Simulation summary

formula  symmetry  system  functional  remark  result
(0001) slab in vacuum with 6 cation layers cleaved from bulk wurtzite GaN (space group P6_3mc)  -  adsorption of NH2⁻ at the positive polar face and H⁺ at the opposite face, each at an areal density of 2 per 35 Å², 2×2 cell  r2SCAN+rVV10  not checked against measurements; unsure, as the film's gap is nearly or fully closed in r2SCAN+rVV10; sensitive to the arrangement of H  E_vac at the face with positive polarisation charge referenced to E_vac at the face with negative polarisation charge -3.38 eV
amorphous GaZnO_x (Ga/Zn = 2/1)  -  Ga atom (bonded to 6 O; to 5 O without the defect; 3.68 Å from the defect) at an O vacancy (charge +2; the missing O was bonded to 2 Ga and 1 Zn; nearest metals Zn at 1.7 Å, Ga at 2.2 Å, Ga at 2.6 Å, Ga at 3.1 Å and Zn at 3.1 Å)  LAK on r2SCAN geometries  such values missed their lab check; a learned potential made the glass; includes a lasting rearrangement of the glass  ⁷¹Ga C_Q 26.5 MHz
cubic indium(III) phosphide  F-43m  In antisite on the P site (InP), N↑ − N↓ equivalent to 0 μB at q = +4 and 1 μB at q = +3  DD-r2SCAN  one charge is never the lowest (negative U)  total mass-weighted distortion ΔQ (+4/+3) 7.79 amu^½ Å; peak atomic displacement for the +4/+3 charge-state pair 0.62 Å
hydrogenated amorphous silicon carbide (a-SiC:H, 42 at.% H, Si40C44H60 cell)  -  reaction Si-H + HBr → Si-Br + H2 of one molecule with one Si-H bond, one typical site, r(Si–H) = 1.49 Å, CN of attacked Si = 2 H + 2 C, CN of leaving H = 1 Si  r2SCAN on r2SCAN+rVV10 geometries  the same calculation in r2SCAN+rVV10 missed its lab check on reaction energies; the glass is a bond-switching model  ΔE_rxn (vs. free molecule + empty glass, by-product removed to the gas phase, negative = favourable) 0.18 eV
single Sr atom on free-standing ML 1H-WS2 with an in-plane S divacancy, both vacancies in the top face at adjacent sites  -  -  r2SCAN+rVV10  not checked against measurements  through-layer migration barrier for an atom landing on the upper face, relative to its landing site 9.01 eV; through-layer migration barrier for an atom landing on the lower face, relative to its landing site 9.27 eV
gaseous Ti(OMe)4(AsH3)  -  name: (arsine)tetramethoxotitanium  ωB97M-V//ωB97X-D3(BJ)  -  Ti(3d) character of the attached electron's orbital after anion fragmentation 82 %; O(2p) character of the attached electron's orbital after anion fragmentation 8 %; proportion of the fragmented anion's extra-electron orbital not accounted for by shells occupied in the isolated atoms 8 %; ⟨r²⟩^(1/2) of the extra electron's orbital in the dissociated anion 1.2 Å
monoclinic IGZO  P2/m  O-site N next to O-site N (NO–NO), Ga and Zn ordered in rows, charge -1, spin 1/2, on the O site with 2 Ga and 2 Zn at a mean 2.03 Å and the O site with 2 Ga and 2 Zn at a mean 2.03 Å, about C1 symmetry, nucleus: O with 1 Ga at 1.84 Å and 2 Zn at 1.92 to 2.02 Å, 2.83 Å from the atom with the most spin  r2SCAN on HSE06 geometries  in a test radical the isotropic part was over 25% off the all-electron value  isotropic part of the ¹⁷O hyperfine tensor -11.5 MHz; ¹⁷O anisotropic HFCC A_aniso (A∥ = A_iso + 2A_aniso) -7.74 MHz
an extra O atom in amorphous Ni60Nb40  -  in one cell, at the most stable site, with nearby atoms Nb 2.07, Nb 2.07, Nb 2.10, Nb 2.27, Nb 2.45 Å away  r2SCAN  a learned potential made the glass  ν_min of the three O modes (host fixed) 252 cm^-1; O local vibrational mode (LVM) frequency (middle of three, fixed host) 428 cm^-1; vibrational frequency ν_max of O (highest of 3 modes, fixed host) 575 cm^-1
the reaction CF* → C* + F* on Ru(0001) precovered with 5.9 I per nm²  -  1.02 nm² cell  rev-vdW-DF2  -  C–F distance in the transition state, breaking bond 1.88 Å; absolute value of the transition-state imaginary frequency, frozen slab 212 cm^-1; Bader charge on the adsorbate in the transition state (net) -0.92 e; ΔZPE‡ (forward) -0.05 eV
monoclinic hafnium dioxide  -  Hf-site W next to Hf-site Mg (WHf–MgHf), charge -2, spin 1, about C1 symmetry, nucleus: O with 1 W at 1.96 Å, 1 Hf at 1.99 Å and 1 Mg at 2.17 Å, 1.96 Å from the atom with the most spin  r2SCAN on HSE06 geometries  in a test radical the isotropic part was over 25% off the all-electron value  isotropic part of the ¹⁷O hyperfine tensor -3.01 MHz; ¹⁷O anisotropic HFCC A_aniso (A∥ = A_iso + 2A_aniso) -2.76 MHz
the gas-phase protolysis Si(CH3)3(N(CH3)2) + CH3CH2OH → Si(CH3)2(N(CH3)2)(OCH2CH3) + CH4  -  -  transition-state theory with Eckart tunneling on ωB97M-V//ωB97X-D3(BJ)  this method missed its lab check on rates  log10 per-collision reaction probability (HPL, 100 °C) -30.7; log10 per-collision reaction probability (HPL, 200 °C) -25.6; log10 per-collision reaction probability (HPL, 300 °C) -22.3; log10 per-collision reaction probability (HPL, 400 °C) -19.9
the gas-phase abstraction Ta(CH3)3Cl2 + GeH3 → Ta(CH3)3Cl + GeH3Cl  -  -  transition-state theory with Eckart tunneling on ωB97M-V//ωB97X-D3(BJ)  not checked against measurements; a structure keeps a stray imaginary mode; strong spin-orbit coupling is left out  log10 per-collision reaction probability (HPL, 100 °C) -7.4; log10 per-collision reaction probability (HPL, 200 °C) -6.8; log10 per-collision reaction probability (HPL, 300 °C) -6.3; log10 per-collision reaction probability (HPL, 400 °C) -6.0
orthorhombic rhodium silicide  Pnma  interstitial Br diffusion, Br on the Si site with that atom kicked out in the ground state, along the fastest diffusion direction, [010], at 1 bar Br2, assuming a dilute solution and no compound formation  r2SCAN+rVV10 + harmonic transition-state theory on rescaled r2SCAN geometries and vibrations  not checked against measurements; the lowest interstitial has a host atom off its site, which may take a high barrier to reach; the small cell strains the interstitial, raising its energy; the small cell strains the saddle, raising its energy; a lower path may have been missed  base-10 logarithm of the permeability in atoms per meter per second at 100 °C -87.0; base-10 logarithm of the permeability in atoms per meter per second at 400 °C -40.4; base-10 logarithm of the permeability in atoms per meter per second at 800 °C -18.8
W diffusion along the Σ5 (001) twist grain boundary in fcc Rh  -  -  PBEsol  the same calculation in r2SCAN missed its lab check  Em of the W–vacancy complex on Rh sites, ∥ [310] 1.01 eV; Em of the W–vacancy complex on Rh sites, ∥ [-130] 0.98 eV; migration activation energy Em of interstitial(cy) W parallel to [310] 1.11 eV; migration activation energy Em of interstitial(cy) W parallel to [-130] 1.13 eV
β-Si3N4(0001) with 6.0 NH2 and 6.0 NH per nm²  -  reaction N-TaCl4* + N2H4 → N-TaCl3(NHNH2)* + HCl (co-reactant's ligand exchange; following N-H* + TaCl5 → N-TaCl4* + HCl; the grafted Ta is bonded to one N of the surface; one surface proton has also moved), 1.50 nm² cell  transition-state theory on HSE06-D3(BJ)//r2SCAN+rVV10 with a ωB97M-V cluster correction  r2SCAN+rVV10 missed its lab check on barriers; a higher saddle may lie on the way; other bonds change too; the products lie above the transition state  log10 of the reaction rate per free site (s⁻¹) from the gas phase at 1 Torr and 200 °C -5.0; log10 of the reaction rate per free site (s⁻¹) from the gas phase at 1 Torr and 300 °C -4.1; log10 of the reaction rate per free site (s⁻¹) from the gas phase at 1 Torr and 400 °C -3.4; log10(k/s⁻¹) from the adsorbed state at 100 °C -7.4; log10(k/s⁻¹) from the adsorbed state at 200 °C -3.5; log10(k/s⁻¹) from the adsorbed state at 300 °C -0.9
the aqueous cleavage of the Ga-O bond of Ga(OH)F(H2O)-OGa(OH)2(H2O) (a cluster model of Ga2O3) by HCl  -  3 further explicit waters, etchant at 1 mol/L, its parts already together, a path on which the metal first binds the new group  PBE0-D3(BJ)/SMD//B3LYP-D4  this method missed its lab check; the change with temperature is unreliable; the metal has fewer neighbors than in many solids, so may react far more easily than its film; the metal may hold too few waters; ωB97M-V's barriers on metals are below measured ones; forms with a further bridge, which can be much lower, were left out  per-bond log10 TST rate (rate in s⁻¹) for 1 M preassociated etchant at T = 80 °C 5.7